HSE06 gives a Ga vacancy near the interface between Al2SiO5 and GaN(0001) (6.1 Å into the GaN from interface 1, the Ga face, (0001), of GaN against Al2SiO5, at a site bonded to 4 N) (remark: one site in one model; this method missed its lab check) a vertical level above valence band of GaN (charge 0 to -1) of 1.82 eV, a relaxation energy after the vertical transition (charge 0 to -1) of 0.51 eV, a vertical level above valence band of GaN (charge -1 to 0) of 0.80 eV, a relaxation energy after the vertical transition (charge -1 to 0) of 0.50 eV and a mass-weighted displacement ΔQ between the charge states (0/-1) of 1.9 amu^½ Å.
r2SCAN+rVV10 gives the reaction N-H* + Ge(NMe2)4 → N-Ge(NMe2)3* + HNMe2 (first ligand exchange) on β-Si3N4(0001) surface with 6.0 NH2/nm² and 6.0 NH/nm² (1.50 nm² cell) (remark: not checked against measurements) an adsorption energy before reaction (negative if bound) of -0.76 eV, a reaction energy (from the separated reactants to the separated products) of -0.31 eV, a reaction energy (from the separated reactants to the separated products, at the best site found) of -0.44 eV, a reaction energy (from the separated reactants to the adsorbed products, before desorption) of -0.78 eV and a desorption energy of the gaseous product of 0.48 eV.